AlHF2 adsorbed on Pt(111) | rev-vdW-DF2 | shortest bond from adsorbate Al to surface Pt 2.56 Å | Al-F bond length within the adsorbate 1.71 Å | Al-H bond length within the adsorbate 1.59 Å